According to DFT (r2SCAN), a C interstitial in hexagonal TaN (space group P-62m) (most stable site, C takes a site of N and pushes that atom out, C next to 5 Ta, host N displaced off the lattice sites, C taken from diamond) (remark: not checked against measurements; the lowest interstitial has a host atom off its site, which may take a high barrier to reach; in the undisturbed crystal it would dissolve less, bind to vacancies much more strongly and perhaps move faster) has a solution energy without ZPE correction of 1.97 eV.